First-principles data

rev-vdW-DF2 run on Al(CH3)2 on η2-CuAl(001), Al/Cu termination, axes chosen so that b < c < a finished: adsorption-induced work function change at a coverage of one adsorbate per 1.23 nm² = -0.09 eV, maximum harmonic vibrational wavenumber of the adsorbate = 3007 cm-1